{"compound": "K2SeBr6 (potassium hexabromoselenate)", "space_group": "Fm-3m", "system": "+1% uniaxial strain along [110], other dimensions held", "method": "GGA-PBE", "remark": "doubtful", "average electron effective mass [m_0]": 0.40}
{"compound": "ilmenite-type lithium tantalate", "method": "revTPSS", "average electron effective mass [m_0]": 2.72}